DFT results

Calculations on Nb_Zr–V_O in monoclinic O2Zr (charge -2, spin 1/2, on the O site with 4 Zr at a mean 2.21 Å, about C1 symmetry, nucleus: Zr with 6 O at 2.08 to 2.26 Å, 3.2 Å from the atom with the most spin) with HSE06 (remark: hardly checked against measurements for such a metal; the isotropic part is numerically unsure by about 3 MHz; the isotropic part lacks core polarization) yield a smallest-magnitude principal value of the ⁹¹Zr hyperfine tensor of 15.4 MHz, a ⁹¹Zr hyperfine interaction tensor eigenvalue of second-largest magnitude of 18.4 MHz and a ⁹¹Zr principal hyperfine coupling constant of largest magnitude of 22.0 MHz.